Task: estimate the r²SCAN result for an O vacancy plus N close to the interface between amorphous Al₂O₃ and β-phase Ga₂O₃(2̄01) (in the amorphous Al₂O₃, 1.1 Å away from interface 1) (remark: one site in one model; the same calculation in HSE06 missed its lab check).
Answer: transition level above valence band of β-Ga2O3 (0/-1) 2.26 eV

Q: What does TASK give for a missing O atom near the interface of noncrystalline SiO₂ with the β-Ga₂O₃(010) surface (4.3 Å deep in the a-SiO₂ layer measured from interface 1, bonded to 2 Si) (remark: one site in one model; a nearby site is lower; a lower state of another sort isn't counted; not converged with the cell's size; the same calculation in HSE06 missed its lab check)?
A: The transition level above valence band of β-Ga2O3 (+2/0) is 1.51 eV.